DFT results

Li<sub>3</sub>Ir<sub>2</sub>In<sub>3</sub> (space group R3m)
functional: r2SCAN meta-GGA
ratio of the second-greatest to the greatest of the three principal plasma energies: 1
share of sunlight that a flat surface absorbs: 31 %
transmittance of daylight through a film 10 nm thick: 36 %
plasmonic quality −ε1/ε2 at 532 nm: 0.61
reflectance at 532 nm: 58 %
contrast of the reflectance between polarisations at 532 nm: 3 points

HfIrCu (space group Cmcm)
functional: r2SCAN meta-GGA
plasma energy in r2SCAN: 4.26 eV
resistivity at 300 K of a square wire 8 nm wide in r2SCAN: 34.3 μΩ cm
phonon-limited resistivity at 77 K by Ziman's formula in r2SCAN: 4.39 μΩ cm
Drude lifetime of the electrons at 300 K in r2SCAN: 11.6 fs
rise of the phonon-limited resistivity with temperature at 300 K in r2SCAN: 0.350 % per K
ratio of the highest to the lowest resistivity by direction: 1.40